DFT results

formula; symmetry; case; functional; result
indium iodate (In(IO₃)₃); No. 148; no spin; r2SCAN meta-GGA; "density 5.33 g/cm³; cohesive energy 3.04 eV/atom"
CeCuNi; No. 62; -; DFT (PBEsol); "density 8.82 g/cm³; states at Fermi level 1.52 per eV per atom"